Computed values

HfZr5N6 in P-6m2 | PET-MAD-S 1.6 (machine-learned potential) | incompressibility 238 GPa
Hf2CN4 in P-3m1 | SevenNet-0 (machine-learned potential) | heat of formation -1.2 eV/atom
Hf2Zr2O in P-3m1 | TPSS | density of states within about 0.2 eV of the Fermi energy 0.817 states/eV per atom
Pb3CaF8 in Pm-3m | optPBE-vdW | polycrystalline longitudinal elastic wave velocity v_l 3.963 km s⁻¹ | polycrystalline shear wave velocity 1.949 km s⁻¹ | θ_D^el 253.7 K
ZrLiNaSe3 in C2/m, +0.8% biaxial strain parallel to (001) | r2SCAN | cell volume per atom 23 Å3/atom
PdMoZr2 in P4/mmm | PBEsol | cell volume per atom 18 Å3/atom
RhKO2 in Fd-3m | PBEsol | electron band mass 1.59 m_0
Fe2Al3Ga in C2, +1% biaxial strain in the (001) plane | PBEsol+SOC | calculated band gap E_g 0.2 eV
Al6BAs7 in R3m | HSE06 | calculated min. direct gap 1.032 eV | hole effective mass (harmonic mean over directions) 0.251 m_0
Ba4O3F2 in C2/m | LDA (remark: doubtful: it includes the strain energy of another functional's geometry) | heat of formation -3.2 eV/atom
Hg4ZnSe5 in R3m | r2SCAN | cell volume per atom 28 Å3/atom
TiRb2Cl4Br2 in I4/mmm, +0.8% biaxial strain parallel to (001) | PBEsol | ΔE vs. the undeformed cell 0.218 meV per atom | average in-plane stress (tensile positive) 0.149 GPa
VTiSi2C4 in Pm | r2SCAN | cell volume per atom 11 Å3/atom
InNb4C2P in P-6m2 | PET-MAD-S 1.6 (machine-learned potential) | incompressibility 154 GPa
MoWNb2C4 in P3m1 | HSE06 | density of states within about 0.2 eV of the Fermi energy 0.343 states/eV per atom
Rb2N3I in P4/mbm | r2SCAN+D3(BJ) | cell volume per atom 26 Å3/atom